[r²SCANh] Ag2SnSe2S in Cmc21: computed band gap = 0.87 eV
[G0W0 with spin-orbit coupling] monoclinic indium tantalate: computed band gap = 5.69 eV